We ran r²SCAN molecular dynamics on the recoil ejection of GeH from the surface of Si0.5Ge0.5(100), with OH on each dimer's Si and H on its Ge, on alternate sides of the row (kick along the outward normal to the group GeH as a whole, which has 1 Ge-Ge and 2 Ge-Si bonds to the surface and whose Ge lies 2.12 Å below the highest atom, 1.22 nm² cell at 0 K, one trajectory after a recoil of 8.166 eV) and found that its maximum pull-back force F_max(GeH) is 4.20 eV/Å, its GeH rise at max. force is 1.13 Å, its θ_exit (from the surface normal, as the Ge comes clear) is 31 deg, its E_kin,∥(Ge) on clearing the surface is 0.21 eV, its slab kinetic energy as the Ge atom clears the surface is 1.15 eV and its largest slab-atom displacement at the moment the ejected Ge comes clear is 2.99 Å.